DFT-r2SCAN run on amorphous In-Ga-Zn oxide (In:Ga:Zn = 4:1:1), O atom (bonded to 2 In and 1 Ga; 3.94 Å from the defect) at an O vacancy (charge +2; the missing O was bonded to 4 In; nearest metals In at 2.2 Å, In at 2.4 Å, In at 2.5 Å, In at 2.7 Å and In at 3.6 Å) (remark: not checked against measurements; a learned potential made the glass; without the cell's charged background, about 0.2 eV higher per unit of positive charge; with the core hole its sign may differ) finished: ΔE_B(O 1s, initial state) with respect to the pristine-film O average = 0.41 eV, initial-state chemical shift of the O 1s XPS binding energy from the same atom's defect-free value = 0.13 eV
DFT-r2SCAN run on a-Ga-Zn-O (cation ratio Ga:Zn = 1:2), O atom (bonded to 1 Ga and 2 Zn; 2.69 Å from the defect) at an O vacancy (charge 0; the missing O was bonded to 1 Ga and 3 Zn; nearest metals Zn at 1.4 Å, Ga at 1.7 Å, Zn at 1.9 Å, Zn at 2.4 Å and Zn at 3.4 Å) (remark: not checked against measurements; a learned potential made the glass; with the core hole its sign may differ) finished: ΔE_B(O 1s, initial state) with respect to the pristine-film O average = -0.23 eV, initial-state chemical shift of the O 1s XPS binding energy from the same atom's defect-free value = 0.19 eV